First-principles data

Li2Ag2TiSe4 (C222) / r²SCAN / frequency of the lowest Γ-point optical mode (negative values denote imaginary frequencies): -149.1 cm⁻¹ / mean electronic dielectric constant ε$_{∞}$: 5.218 / n$_{avg}$ (long-wavelength limit, mean over directions): 2.284
tetragonal Cu$_{3}$Ge (I4/mmm, #139) / r²SCAN (remark: doubtful: two programs disagree under PBEsol) / ρλ product along [001]: 11.04 10⁻¹⁶ Ω m²